{"compound": "elementary step cyclo[C(CHCH3)CHCHCHCHCH]* + O* -> cyclo[C(CHCH2)CHCHCHCHCH]* + OH* on the Mo(321) surface", "method": "rev-vdW-DF2", "C-H distance in the transition state (breaking bond) [Å]": 1.43, "H-O distance in the transition state (forming bond) [Å]": 1.21, "magnitude of the transition state's imaginary frequency (rigid slab) [cm-1]": 1365, "net Bader charge on the adsorbate in the transition state [e]": -1.96, "zero-point correction to the forward barrier [eV]": -0.11}
{"compound": "bare Ge(111), with adatoms and rest atoms (2×2)", "system": "surface Ge atom (bonded to 3 Ge; 0.7 Å below the surface's top heavy atom; one of 3 alike)", "method": "r2SCAN ΔSCF on r2SCAN+rVV10 geometries", "remark": "the real surface's full reconstruction is left out; a 3p hole stands in for the 3d one", "core-level Ge 3d5/2 binding energy (from the vacuum level, calibrated to one measured line) [eV]": 33.04, "core-level Ge 3d5/2 binding-energy shift (relative to the substrate's own line) [eV]": -0.78, "initial-state part of the Ge 3d5/2 shift (relative to the substrate's own line) [eV]": -0.87, "final-state (screening) part of the Ge 3d5/2 shift (relative to the substrate's own line) [eV]": 0.09}
{"compound": "otherwise bare Si(001)-2×1 with a single-atomic-layer Ge termination", "system": "reaction SiHCl* → SiH* + Cl* (decomposition of an adsorbed fragment; the group's Cl moves to a surface Ge atom that is three or more bonds from its site) bridging neighbouring atoms of two dimers in one row (Ge and Ge), slab model with a 2.36 nm² lateral cell", "method": "r2SCAN+rVV10", "remark": "a state with two lone dangling bonds may have a lower, spin-polarized form", "length of the new Cl-Ge bond in the product [Å]": 2.22}
{"compound": "gas-phase silylation TS for SiH2Cl2 + SiH4 → SiH3SiHCl2 + H2", "system": "singlet-state reaction", "method": "ωB97X-D3(BJ)", "H-H distance (forming bond) [Å]": 1.19, "H-H Mayer bond order (forming bond)": 0.25}
{"compound": "a-InGaZnO4 (low density, 5.53 g/cc)", "system": "O atom (bonded to 2 In and 1 Ga at 1.83 to 2.16 Å), pristine structure from quench run 3", "method": "HSE06 on r2SCAN geometries", "remark": "such values missed their lab check; a learned potential made the glass", "quadrupole coupling C_Q of ¹⁷O [MHz]": 5.97}
{"compound": "tetragonal yttrium cobalt silicide YCo2Si2", "space_group": "I4/mmm, No. 139", "system": "(100) single crystal, in-plane transport perpendicular to [010], fully diffuse surface scattering (p = 0)", "method": "r2SCAN + a Boltzmann size-effect model", "remark": "not checked against measurements; its bulk resistivity comes from a calculation that missed its lab check", "square-wire resistivity at 295 K (5 nm wide) [μΩ cm]": 23.0, "square-wire resistivity at 295 K (10 nm wide) [μΩ cm]": 15.5, "square-wire resistivity at 295 K (20 nm wide) [μΩ cm]": 11.6}
{"compound": "a-InGaZnO (In:Ga:Zn = 1:1:4)", "system": "Zn atom (bonded to 4 O; 3.26 Å from the defect) at an O vacancy (charge +2; the missing O was bonded to 1 In, 1 Ga and 1 Zn; nearest metals Ga at 1.9 Å, In at 2.1 Å, Zn at 2.3 Å, Zn at 3.2 Å and Zn at 3.3 Å)", "method": "DFT-r2SCAN", "remark": "not checked against measurements; a learned potential made the glass; includes a lasting rearrangement of the glass; without the cell's charged background, about 0.2 eV higher per unit of positive charge; with the core hole its sign may differ", "initial-state Zn 1s binding-energy shift (relative to its element's mean in the defect-free film) [eV]": -0.02, "initial-state Zn 1s binding-energy shift (relative to the same atom without the defect) [eV]": -0.06}
{"compound": "appearance of Br⁺ from gaseous GeBr2I2 under electron impact (co-products: GeBrI2 + 2 e⁻)", "method": "B2GP-PLYP-D3(BJ)//ωB97X-D3(BJ)", "remark": "not checked against measurements", "thermochemical threshold energy at 0 K [eV]": 14.64}